DFT results

## Rh2NiAl4 (R-3m), (0001) face, film thickness 13.3 Å
hybrid DFT (HSE06) results
remark: doubtful: it includes the strain energy of another functional's geometry
surface energy per unit area: 1.6 J m-2

## TaW2Mo8 (C2/m), (001) surface, 11.9 Å film
PET-OMat-S (machine-learned potential) results
surface energy per unit area: 3.3 J m-2

## YSc4 (I4/m), (110) face, film thickness 5.2 Å
DFT (LDA) results
remark: doubtful: it includes the strain energy of another functional's geometry
surface energy per unit area: 1.4 J m-2

## Sc2InN3 (C2/c), (010) face, film thickness 14.4 Å
GAM results
remark: doubtful: it includes the strain energy of another functional's geometry
surface energy per unit area: 1.7 J m-2